Simulation summary

Within DFT-r2SCAN, a (112)-oriented tetragonal SrAg$_{9}$Ga$_{2}$ surface (I4$_{1}$/amd) is found to have a work function φ of 4.16 eV. orthorhombic SrCaAuN (Cmcm) was studied in DFT-r2SCAN, where its net magnetic moment μ equals 0.00 μB per atom.